We ran HSE on Bi₂Li₃Tb in P3̄m1 and found that its intrinsic carrier concentration at room temperature is 5.6e+18 per cm³, its intrinsic carrier concentration at 600 K is 2e+19 per cm³ and its intrinsic carrier concentration at 900 K is 4.2e+19 per cm³.